DFT results

Calculations on a neutral V<sub>O</sub> center in Zn<sub>2</sub>SiO<sub>4</sub> (I-42d) (μ_O at the O-rich limit) with r²SCAN yield a formation energy of 5.37 eV.
Calculations on a neutral O vacancy in Hf3GeO8 (I-42m) (O-rich) with HSE06 yield a formation energy of 4.22 eV.